Simulation summary

With hybrid DFT (HSE06), we obtain for SnPbSi (P3m1) (at the lattice parameters of SnGeSi) a DOS within ~0.2 eV of E_F of 0.114 states/eV per atom.